Computed values

## YMnSiN (space group P4/nmm)
LDA results
net moment: 0.34 μB per atom